At the DFT-PBEsol level, a neutral S vacancy in zinc-blende ZnS in F-43m (32-atom cell, Zn-rich) shows a formation energy of 2.12 eV. At the DFT-PBE level, a neutral Te monovacancy (site 1 of 5) in ordered BiSbS<sub>0.5</sub>Te<sub>2.5</sub> in P1 (30-atom cell, μ<sub>i</sub> = μ<sub>i</sub>(pure element)) (remark: doubtful: it includes the strain energy of another functional's geometry) shows a formation energy of 0.95 eV. At the PET-OMat-S (machine-learned potential) level, a neutral Al monovacancy (5-fold site) in SrAl<sub>4</sub> in I4/mmm (in the aluminum-rich limit, using a cell of 45 atoms) shows a formation energy of 1.00 eV. At the PBE+D3 level, a neutral S monovacancy in PbHgSTe in R3m (32-atom cell, μ<sub>i</sub> = μ<sub>i</sub>(pure element)) (remark: doubtful: it includes the strain energy of another functional's geometry) shows a formation energy of 1.05 eV. According to PET-OMat-S (machine-learned potential), neutral antisite Al on the Ga sublattice in ordered LiGa<sub>0.5</sub>Al<sub>0.5</sub>Ge in R3m (24-atom cell, μ<sub>i</sub> = μ<sub>i</sub>(pure element)) has a formation energy of -0.09 eV. According to DFT-PBE, neutral antisite W on the Pb sublattice in PbWO<sub>4</sub> (lead tungstate) in C2/c (24-atom cell, μ<sub>i</sub> = μ<sub>i</sub>(pure element)) (remark: doubtful: it includes the strain energy of another functional's geometry) has a formation energy of 4.00 eV. According to PBE+D3(BJ), a neutral H interstitial defect in ordered Mg<sub>0.5</sub>Zn<sub>0.5</sub>O in Amm2 ((10-10) biaxial strain ε = -0.5%, 32-atom cell, relative to the pure elements) (remark: doubtful: it includes the strain energy of another functional's geometry) has a formation energy of 2.02 eV. At the SCAN level, neutral antisite Si on the C sublattice (next to 1 Hf and 3 Si) in HfSiC<sub>2</sub> in P3m1 (32-atom cell, μ<sub>i</sub> = μ<sub>i</sub>(pure element)) (remark: doubtful: it includes the strain energy of another functional's geometry) shows a formation energy of 1.63 eV. At the PET-MAD-S 1.6 (machine-learned potential) level, a neutral Mg monovacancy in MgCu<sub>2</sub> in Fd-3m (in the copper-rich limit, using a cell of 24 atoms) shows a formation energy of 1.41 eV. According to SevenNet-0+D3(BJ) (machine-learned potential), a neutral S monovacancy in a sheet of ZrS<sub>2</sub> (zirconium disulfide) (in the sulfur-rich limit, using a cell of 36 atoms) has a formation energy of 2.30 eV. At the DFT-PBEsol level, a neutral Se monovacancy (site 3 of 3) in ordered CdS<sub>0.5</sub>Se<sub>0.5</sub> in P3m1 (36-atom cell, μ<sub>i</sub> = μ<sub>i</sub>(pure element)) shows a formation energy of 2.63 eV. At the DFT-PBEsol level, a neutral H interstitial defect in ferroelectric lithium tantalate in R3c (40-atom cell, μ<sub>i</sub> = μ<sub>i</sub>(pure element)) shows a formation energy of 1.17 eV. According to PBEsol+D3(BJ), a neutral Rb vacancy in RbZn4As3 in P4/mmm (32-atom cell, from the pure elements) (remark: doubtful: it includes the strain energy of another functional's geometry) has a formation energy of 3.03 eV. According to SevenNet-0 (machine-learned potential), a neutral Hf monovacancy in HfTaNbC<sub>3</sub> in P3m1 (24-atom cell, μ<sub>i</sub> = μ<sub>i</sub>(pure element)) has a formation energy of 5.32 eV. At the DFT-PBEsol level, a neutral C monovacancy in 2H-silicon carbide (in the carbon-rich limit, using a cell of 36 atoms) shows a formation energy of 4.54 eV. According to DFT-PBEsol, a neutral N self-interstitial in β-germanium nitride (in the germanium-rich limit, using a cell of 28 atoms) has a formation energy of 4.86 eV. According to DFT-PBEsol, a neutral Na vacancy in BaNa2S2 in P-3m1 (30-atom cell, from the pure elements) has a formation energy of 2.97 eV. According to DFT-PBE, a neutral H interstitial defect in W<sub>2</sub>MoSi<sub>6</sub> in C222 (36-atom cell, μ<sub>i</sub> = μ<sub>i</sub>(pure element)) has a formation energy of 2.12 eV. According to DFT-r2SCAN, neutral antisite Bi on the Te sublattice (site 7 of 9) in a sheet of Bi<sub>5</sub>SbTe<sub>9</sub> (30-atom cell, μ<sub>i</sub> = μ<sub>i</sub>(pure element)) has a formation energy of 1.28 eV. At the DFT-PBEsol level, neutral antisite Sb on the Al sublattice (next to 3 As and 1 Sb) in ordered AlP<sub>0.2</sub>As<sub>0.4</sub>Sb<sub>0.4</sub> in Cm (30-atom cell, μ<sub>i</sub> = μ<sub>i</sub>(pure element)) (remark: doubtful: it includes the strain energy of another functional's geometry) shows a formation energy of 2.01 eV. At the DFT-PBE level, a neutral Si self-interstitial in ordered Ge<sub>0.6</sub>Si<sub>0.4</sub> in R-3m (in the germanium-rich limit, using a cell of 30 atoms) (remark: doubtful: it includes the strain energy of another functional's geometry) shows a formation energy of 3.64 eV. According to r2SCAN+D3(BJ)-ATM, neutral antisite N on the Al sublattice (site 3 of 3) in InGa<sub>2</sub>Al<sub>3</sub>N<sub>6</sub> in Pm (24-atom cell, μ<sub>i</sub> = μ<sub>i</sub>(pure element)) has a formation energy of 9.17 eV. According to DFT (LDA), neutral antisite Se on the S sublattice (site 1 of 5) in ordered MoS<sub>1.25</sub>Se<sub>0.75</sub> in Pm (24-atom cell, μ<sub>i</sub> = μ<sub>i</sub>(pure element)) (remark: doubtful: it includes the strain energy of another functional's geometry) has a formation energy of 0.72 eV. According to DFT-PBEsol, a neutral Ge monovacancy (site 1 of 3) in ordered Ge<sub>1.5</sub>Si<sub>1.5</sub>N<sub>4</sub> in Pm (28-atom cell, μ<sub>i</sub> = μ<sub>i</sub>(pure element)) (remark: doubtful) has a formation energy of 9.28 eV. According to PET-OMat-S+D3(BJ) (machine-learned potential), a neutral P monovacancy in chalcopyrite magnesium silicon phosphide (32-atom cell, μ<sub>i</sub> = μ<sub>i</sub>(pure element)) has a formation energy of 2.72 eV. According to PET-OMat-S (machine-learned potential), neutral antisite Hg on the Ge sublattice in V<sub>6</sub>HgGe in Pm-3 (32-atom cell, μ<sub>i</sub> = μ<sub>i</sub>(pure element)) has a formation energy of 2.13 eV. At the DFT-PBEsol level, neutral antisite vanadium on the Ir sublattice (site 1 of 2) in VIr<sub>3</sub> in I4/mmm (in the iridium-rich limit, using a cell of 32 atoms) shows a formation energy of 1.37 eV. According to DFT-PBEsol, a neutral Cs-on-K antisite (next to 2 Br and 4 I) in CsK2RbI2Br2 in I-4m2 (32-atom cell, from the pure elements) has a formation energy of -0.23 eV. At the DFT-PBE level, a neutral N monovacancy (6-fold site) in Zn<sub>3</sub>BN<sub>3</sub> in P4/mmm (28-atom cell, μ<sub>i</sub> = μ<sub>i</sub>(pure element)) shows a formation energy of 1.18 eV. At the DFT-PBEsol level, a neutral Mo monovacancy (next to 5 Ge and 5 Si) in ordered W<sub>0.5</sub>Mo<sub>0.5</sub>Ge<sub>0.75</sub>Si<sub>1.25</sub> in Pm (24-atom cell, μ<sub>i</sub> = μ<sub>i</sub>(pure element)) shows a formation energy of 3.01 eV. At the AM05 level, a neutral O vacancy (5-fold site) in La2CuO4 in Cmce (28-atom cell, from the pure elements) (remark: doubtful: it includes the strain energy of another functional's geometry) shows a formation energy of 4.29 eV. According to DFT-PBE, a neutral Li interstitial defect in ordered Hf<sub>0.25</sub>Ti<sub>0.75</sub>O<sub>2</sub> in P2 (24-atom cell, μ<sub>i</sub> = μ<sub>i</sub>(pure element)) has a formation energy of -0.67 eV.